First-principles data

Compound & Space group & System & Functional & Remark & Result \\
\hline
GaMg$_{2}$SbN$_{4}$ & Pmn2$_{1}$ & point defect Ga$_\text{Mg}$ & r²SCAN with HSE06 band edges & - & transition level above valence band (+1/0) 2.61 eV; transition level below conduction band (+1/0) 0.03 eV \\
ZnHg$_{2}$S$_{3}$ & Cmc2$_{1}$ & point defect Hg$_\text{Zn}$ & HSE & further charges may be stable & transition level above valence band (+2/0) 0.12 eV; transition level below conduction band (+2/0) 1.14 eV \\
holmium orthoarsenate & I4$_{1}$/amd & point defect As$_\text{i}$ & r²SCAN with HSE06 band edges & 4f levels left out & transition level above valence band (+5/+3) 0.98 eV; transition level below conduction band (+5/+3) 5.09 eV; transition level above valence band (+3/+1) 2.27 eV; transition level below conduction band (+3/+1) 3.80 eV; transition level above valence band (+1/0) 4.14 eV; transition level below conduction band (+1/0) 1.93 eV \\
Al$_{2}$Sr$_{3}$P$_{4}$ & C2/c & point defect O$_\text{P}$, 8f lattice site located at 0.16, 0.08, 0.58 & r²SCAN with HSE06 band edges & - & transition level above valence band (+1/0) 1.74 eV; transition level below conduction band (+1/0) 0.23 eV; transition level above valence band (0/-1) 1.74 eV; transition level below conduction band (0/-1) 0.23 eV \\